First-principles data

revTPSS run on MgAgZn4Al6 [C2/m] (remark: doubtful: it includes the strain energy of another functional's geometry) finished: energy relative to the composition-weighted average of MgZn₂Al₃ and AgZn₂Al₃ in their Cmmm forms = -0.071 meV atom⁻¹